[LDA] TaNbNi2 (Imma) (remark: doubtful: it includes the strain energy of another functional's geometry): enthalpy of mixing ΔH_mix from the P4/nmm end members TaNi and NbNi = 1.137 meV/atom